Simulation summary

Crystal	Symmetry	Case	Method	Remark	Result
1T-hafnium(IV) selenide	P-3m1, no. 164	Nb replacing Hf, Δμ at the growth limit of lowest defect ΔHf	r²SCAN+rVV10 with HSE06 band edges	-	formation energy with the Fermi level at midgap 0.69 eV
Mg₂Na₁₄Te₉	P-3, no. 147	Sb replacing Te, 6g site at (0.05, 0.69, 0.66)	r²SCAN+rVV10 with HSE06 band edges	-	(3+/+) thermodynamic transition level above the valence band edge 0.23 eV; (3+/+) thermodynamic transition level below the conduction band edge 2.79 eV; (+/0) thermodynamic transition level above the valence band edge 0.61 eV; donor ionization energy (+/0) 2.42 eV; acceptor ionization energy (0/−) 1.54 eV; (0/−) thermodynamic transition level below the conduction band edge 1.49 eV
boron nitride	-	diffusion of interstitial Cl, zinc-blende, q=-1	RPA+ on r²SCAN's orbitals	The final single points moved r2SCAN's barrier by +0.13 eV, so it depends on the k-points, or on which electronic state a run finds; At the highest saddle the closed shell isn't the lowest electronic state; If the spin changes on the way, to 2 unpaired electrons, the barrier in r2SCAN in the smaller cell could be as low as 2.69 eV; this method missed its lab check	ΔEm for three-dimensional migration 2.96 eV
Mg₀.₂₅Zn₀.₇₅Al₂O₄	Fd-3m, no. 227	randomly substituted solid solution	r²SCAN	-	heat of formation -2.99 eV per atom
Pb₂NbO₈Se₂Cl	P2₁, no. 4	antisite Nb on the Pb sublattice, Wyckoff position 2a (0.31, 0.45, 0.52)	r²SCAN with HSE06 band edges	further charges may be stable	number of unpaired spins in charge state +3 0.00; number of unpaired spins in charge state +2 1; number of unpaired spins in charge state +1 2
sulvanite-type copper vanadium telluride	-	vanadium self-interstitial	r²SCAN+rVV10 with HSE06 band edges	further charges may be stable	(2+/+) thermodynamic transition level above the valence band edge 0.18 eV; (2+/+) thermodynamic transition level below the conduction band edge 0.92 eV; (+/0) thermodynamic transition level above the valence band edge 0.60 eV; donor ionization energy (+/0) 0.50 eV; acceptor ionization energy (0/−) 0.82 eV; (0/−) thermodynamic transition level below the conduction band edge 0.28 eV
Sr₂SiS₄	P2₁/m, no. 11	(011)-oriented surface, outermost layer SrS, subsurface S	r²SCAN	-	surface energy 0.33 J/m2
zinc-blende beryllium telluride	-	Be diffusion via vacancies, ion charge: 2, path: the easiest	r²SCAN on a learned potential's paths	-	migration barrier Em 1.67 eV